DFT results

SiO2 on fully strained Si0.75Ge0.25(001) (a∥ = a_Si), Si dangling bond (backed by two Si and one Ge, a model of the Pb1 centre) near the interface, 1.0 Å into the Si0.75Ge0.25 from interface 1, total charge 0, reaction: Si• + HF → Si-F + H; DFT (r2SCAN) (remark: one path at one site in one model; an end point may not be fully relaxed; the path dips below its start; not checked against measurements); ΔE_rxn: 0.65 eV
host O atom near the interface of a-HfO2 on a-In3GaZn2O8, 1.6 Å into the amorphous In3GaZn2O8 from interface 2, total charge +1, reaction: O-H → H on another O, sought towards the channel's middle; hybrid DFT (HSE06) (remark: one path at one site in one model; the reactants have a lower arrangement; the products have a lower arrangement; not checked against measurements); ΔE_rxn: 0.31 eV
a Ge dangling bond (backed by three Ge) near the interface of HfO2 on Ge(001), 0.7 Å into the Ge from interface 2, the lower (001) face of Ge against HfO2, total charge 0, reaction: Ge• + H2 → Ge-H + H; RPBE (remark: one path at one site in one model; the released atom ends up bonded, not free; an end point may not be fully relaxed; the path dips below its end; not checked against measurements); ΔE_rxn: 0.39 eV
Ga3≡N• dangling bond near the SiO2/polar Al0.25Ga0.75N interfaces, 0.9 Å into the Al0.25Ga0.75N from interface 2, the N face, (000-1), of Al0.25Ga0.75N against SiO2, total charge 0, reaction: N• + H2 → N-H + H; RPBE (remark: one path at one site in one model; not checked against measurements); ΔE_rxn: -0.16 eV
Al2O3/GaN(0001) interface with a nearby oxygen vacancy, 1.1 Å into the amorphous Al2O3 from interface 2, the N face, (000-1), of GaN against Al2O3, total charge 0, reaction: among the atoms of the O vacancy + H2, a step that breaks O-Al, Al-O, Al-Al, Al-H and O-H and forms Al-O, Al-H, Al-H, Al-O, Al-H, Al-O and Al-H; r2SCAN+rVV10 (remark: one path at one site in one model; the start differs between HSE06 and r2SCAN; not checked against measurements); ΔE_rxn: -2.03 eV
regular Al-O bond near the interface of Al2O3 on Al0.25Ga0.75N(0001), 1.6 Å into the amorphous Al2O3 from interface 1, the Ga face, (0001), of Al0.25Ga0.75N against Al2O3, total charge 0, reaction: among the atoms of Al-O + H2O, a step that breaks Ga-O, O-Al, O-Al, Al-O and O-H and forms Ga-O, Al-O, O-H, O-Al, Al-O, Al-O and Al-O; hybrid DFT (HSE06) (remark: one path at one site in one model; not checked against measurements); ΔE_rxn: -0.61 eV
a-SiO2/a-InGaZnO4 interface with a nearby oxygen vacancy, 1.6 Å into the amorphous SiO2 from interface 1, total charge +2, reaction: H in the O vacancy + H on a nearby anion → the vacancy + H2; DFT (r2SCAN) (remark: one path at one site in one model; an end point may not be fully relaxed; may include a change elsewhere in the stack; the path dips below its start; not checked against measurements); ΔE_rxn: 0.85 eV
an O vacancy near the interface of amorphous HfO2 on amorphous SiO2, 0.8 Å into the amorphous SiO2 from interface 1, total charge +2, reaction: H in the O vacancy + H on a nearby anion → the vacancy + H2; hybrid DFT (HSE06) (remark: one path at one site in one model; an end point may not be fully relaxed; may include a change elsewhere in the stack; the path dips below its start; the reactants have a lower arrangement; the products have a lower arrangement; not checked against measurements); ΔE_rxn: -0.71 eV
N_2O≡Si dangling bond near the Si(001)/Si4O5N2 interface, 1.9 Å into the amorphous Si4O5N2 from interface 1, total charge 0, reaction: Si• + H2O → Si-OH + H; hybrid DFT (HSE06) (remark: one path at one site in one model; an end point may not be fully relaxed; the path dips below its start; not checked against measurements); ΔE_rxn: -0.05 eV
Si dangling bond (backed by one Ge, one O and one Si) near the interface of HfO2/SiO2 on Si0.75Ge0.25(001) strained to Si, 0.6 Å into the Si0.75Ge0.25 from interface 1, the upper (001) face of Si0.75Ge0.25 against SiO2, total charge 0, reaction: Si-H + H′2 → Si-H′ + HH′; RPBE (remark: one path at one site in one model; the same calculation in HSE06 missed its lab check); ΔE_rxn: -0.29 eV
near-interface Ge dangling bond backed by three Ge, GeO2 on Ge(001), 1.5 Å into the Ge from interface 2, total charge +1, reaction: Ge-H → bare Ge + H in a nearby bond; DFT (r2SCAN) (remark: one path at one site in one model; the products have a lower arrangement; a carrier stays in the bands, so the reacting atoms have another charge; not checked against measurements); ΔE_rxn: 1.17 eV
ordinary Hf–O bond in the vicinity of the interface of amorphous HfO2 on amorphous In2O3, 2.0 Å into the amorphous HfO2 from interface 1, total charge 0, reaction: among the atoms of Hf-O + HF, a step that breaks O-H and forms O-H; r2SCAN+rVV10 (remark: one path at one site in one model; not checked against measurements); ΔE_rxn: 0.51 eV
near-interface C dangling bond with three Si neighbours in SiO2 on the polar 4H-SiC surfaces, 0.8 Å into the 4H-SiC from interface 2, the C face, (000-1), of 4H-SiC against SiO2, total charge 0, reaction: among the atoms of C• + HCl, a step that breaks Cl-H and forms Si-Cl and O-H; hybrid DFT (HSE06) (remark: one path at one site in one model; not checked against measurements); ΔE_rxn: 1.28 eV
a-HfO2/a-InGaZnO4 interface with a nearby oxygen vacancy, 6.7 Å into the amorphous InGaZnO4 from interface 2, total charge 0, reaction: the O vacancy + H2 → 2 H on its cations; RPBE (remark: one path at one site in one model; may include a change elsewhere in the stack; the reactants have a lower arrangement; the products have a lower arrangement; not checked against measurements); ΔE_rxn: -0.26 eV
ordinary Hf–O bond in the vicinity of the interface of amorphous HfO2 on amorphous InGaZn4O7, 1.7 Å into the amorphous HfO2 from interface 2, total charge 0, reaction: among the atoms of Hf-O + HF, a step that breaks In-F, Zn-F, Hf-O, Hf-O and O-H and forms Zn-O, O-H, Hf-F and Hf-F; DFT (r2SCAN) (remark: one path at one site in one model; may include a change elsewhere in the stack; not checked against measurements); ΔE_rxn: 0.96 eV
ordinary Si–Si bond in the vicinity of the interface of nitrided SiO2 with (001) silicon, 1.2 Å into the Si from interface 1, total charge 0, reaction: Si-Si + HCl → Si-Cl + H-Si; hybrid DFT (HSE06) (remark: one path at one site in one model; not checked against measurements); ΔE_rxn: 0.08 eV